Simulation summary

compound; symmetry; case; functional; remark; ²⁷Al isotropic hyperfine coupling constant [MHz]; ²⁷Al anisotropic hyperfine constant b (A∥ = a + 2b) [MHz]
wurtzite AlN; P6_3mc, hexagonal; Si-Li pair (Si_Al–Li_Al), charge 0, spin 1/2, about C1 symmetry, nucleus: Al with 4 N at 1.86 to 1.92 Å, 1.88 Å from the atom with the most spin; DD-PBE0 on HSE06 geometries; the isotropic part lacks core polarization; -28.4; 1.20
θ-Al2O3; C2/m, monoclinic; vacancy-N pair (V_Al–N_O), charge +1, spin 1/2, on the Al site with 4 O at a mean 1.77 Å and the O site with 3 Al at a mean 1.83 Å, about C1 symmetry, nucleus: Al with 6 O at 1.83 to 2.00 Å, 2.7 Å from the atom with the most spin; r2SCAN on HSE06 geometries; the isotropic part lacks core polarization; 39.7; 3.88